Calculated properties

Task: estimate the r2SCAN result for CaCdSn (P-62m).
Answer: luminous transmittance in daylight (10 nm film) 15 %, −ε1/ε2 at 300 nm 0.9162, spectral reflectance at 300 nm 62 % and reflectance contrast between polarisations at 300 nm 9 points

Q: What does HSE06 give for NiTiF6 (R-3)?
A: The phonon mean-free-path at a normalised accumulated thermal conductivity of 0.5 at 300 K (Peierls–Boltzmann equation, HSE06) is 4.6 nm and the fractional four-phonon scattering rate Γ4/Γ_tot of heat-carrying phonons at 300 K from the HSE06 Boltzmann transport equation (BTE) is 25.1 %.

Task: estimate the G0W0@PBEsol result for VMn2B4 (Immm).
Answer: inelastic lifetime τ of 2 eV electrons from PBEsol-based G0W0 4.2 fs, hot-electron inelastic scattering length at 2 eV by G0W0 starting from PBEsol 0.9 nm, hot-electron inelastic scattering length at 5 eV by G0W0 starting from PBEsol 0.5 nm, PBEsol+G0W0 quasiparticle lifetime of holes 2 eV below the Fermi level 4.4 fs, hole λ_inel (2 eV, G₀W₀ on PBEsol) 1.3 nm and λ_maj/λ_min for 2 eV electrons (G0W0/PBEsol) 2.23

Task: estimate the r2SCAN0 result for La4Zn3O9 (Pnma).
Answer: calculated bandgap 4.47 eV

Q: What does r2SCAN give for spinel CdAl2O4 (Fd-3m)?
A: The r2SCAN-BTE κl ∥ a at 300 K is 11.28 W/m·K, the phonon thermal conductivity along b at 300 K from r²SCAN Boltzmann transport calculations is 11.28 W/m·K, the κL along c at 300 K (r2SCAN-BTE) is 11.28 W/m·K, the thermal-conductivity-weighted median phonon mean free path at 300 K from r2SCAN BTE calculations is 56.5 nm, the isotopically pure average lattice thermal conductivity at 300 K (r2SCAN, BTE) is 11.44 W/m·K and the Γ_4ph/Γ_total of heat-carrying phonons at 300 K (r2SCAN, BTE) is 3.0 %.

Q: What does HSE06 give for GdCuS2 (P21/c)?
A: The phonon mean-free-path at a normalised accumulated thermal conductivity of 0.5 at 300 K (Peierls–Boltzmann equation, HSE06) is 34.4 nm and the fractional four-phonon scattering rate Γ4/Γ_tot of heat-carrying phonons at 300 K from the HSE06 Boltzmann transport equation (BTE) is 17.8 %.

Task: estimate the a model fitted to full electron-phonon transport (PBEsol, on bands fitted to HSE06's, with spin-orbit coupling) result for ZnTe (F-43m).
Answer: optimized power factor S²σ for electron doping (directional mean, model calibrated on full matrix elements) 8.4 μW/(cm K²)

Q: What does r2SCAN give for HfFeGe (P-62m)?
A: The bulk modulus K is 146 GPa.